At the r²SCAN+rVV10 level, (benzene)(1,3-cyclohexadiene)ruthenium adsorbed on TiN(111), with a full layer of NH in the places of the next N (coverage 1.08 per nm², intact) (remark: an idealized termination) shows a shortest nonbonded distance from H of the adsorbed species to Ti of the substrate surface of 3.20 Å and a largest Δr(Ru–C) upon adsorption of 0.013 Å.